AuCIrSc2 in P4/mmm, No. 123 by r2SCAN -> heat of formation -0.77 eV/atom
EuGa3LaO7 in Cmm2, No. 35 by r2SCAN -> heat of formation -2.66 eV/atom
Mg9Si5 in R-3, No. 148 by r2SCAN -> heat of formation -0.13 eV/atom
AlBBeO7Y2 in P2_1, No. 4 by r2SCAN -> heat of formation -3.42 eV/atom
Zr2Fe12As7 in Pm by r2SCAN -> heat of formation -0.23 eV/atom
Ge2InLa2 in Pbam, No. 55 by r2SCAN -> heat of formation -0.85 eV/atom
perovskite strontium tantalum oxynitride by r2SCAN -> heat of formation -2.63 eV/atom
FeSe2Ta in P2_1/c, No. 14 by r²SCAN+rVV10 -> heat of formation -0.55 eV/atom
CCl18Tl4Zr6 in C2/m, No. 12 by r²SCAN+rVV10 -> heat of formation -1.91 eV/atom
HgK2SnTe4 in I-42m, No. 121 by r²SCAN+rVV10 -> heat of formation -0.69 eV/atom
Au2In4Sc5 in Pbam, No. 55 by r2SCAN -> heat of formation -0.69 eV/atom
O12Sc6Tc in R-3, No. 148 by r2SCAN -> heat of formation -3.34 eV/atom
potassium hexachlorotantalate(IV) in I4/mmm, No. 139 by r²SCAN+rVV10 -> heat of formation -1.95 eV/atom; vs expt.: K2TaCl6 (phase not stated): formation enthalpy = -1648 kJ/mol (single crystal, 298 K)
La9CSb5O4 in P4/n by r²SCAN+rVV10 -> heat of formation -2.17 eV/atom
CoGaO3 in R-3 by r²SCAN+U -> heat of formation -1.65 eV/atom
RbLi2AcI6 in R-3 by r²SCAN+rVV10 -> heat of formation -1.57 eV/atom
NOPa in Pnma, No. 62 by r2SCAN -> heat of formation -3.02 eV/atom
BHf2Ru6 in Fm-3m, No. 225 by r2SCAN -> heat of formation -0.41 eV/atom
CuLiS2Tl2 in Ibam, No. 72 by r²SCAN+rVV10 -> heat of formation -0.64 eV/atom
CeIr2B2 in Fddd by r2SCAN -> heat of formation -0.83 eV/atom
CuCo3(PO4)4 in Pm by r²SCAN+U -> heat of formation -1.82 eV/atom
La2Mo2C3 in P21/c by r2SCAN -> heat of formation -0.29 eV/atom
BaSrSb in P4/nmm by r²SCAN+rVV10 -> heat of formation -1.07 eV/atom
AuSiSr2 in P2_1/m, No. 11 by r2SCAN -> heat of formation -0.62 eV/atom
CoNiZnSn in F-43m by r2SCAN -> heat of formation -0.05 eV/atom
Zr2Au6Zn in C2/m by r2SCAN -> heat of formation -0.47 eV/atom
MnN2Sr in Cmce, No. 64 by r2SCAN -> heat of formation -0.80 eV/atom
HI2NaO6 in C2/c, No. 15 by r2SCAN -> heat of formation -0.65 eV/atom
Mn4GaC2As in P-6m2 by r2SCAN -> heat of formation -0.10 eV/atom
h-holmium manganite by r²SCAN+U -> heat of formation -3.09 eV/atom
Sc3Ni7Cu2 in R-3m by r2SCAN -> heat of formation -0.37 eV/atom
Ba4CrO12Ta3 in Im-3m, No. 229 by r²SCAN+U -> heat of formation -3.19 eV/atom